Simulation summary

compound, system, functional, mean electron mass [m_e]
1T-hafnium disulfide, "freestanding sheet, 1-layer-thick film", PBE+D3(BJ), 0.42